When a film of cubic LaMg(111) on TiSi2(001) (Fddd), coincidence cell 2 is calculated with r²SCAN+rVV10, the work of separation is 2.32 J/m², the shortest distance across is 2.68 Å and the contact potential is -1.20 eV.
When a film of hexagonal Mg(10-10) on cuprite Cu2O(111) is calculated with r²SCAN+rVV10 (remark: this method failed a lab check: work of separation), the work of separation is 1.87 J/m².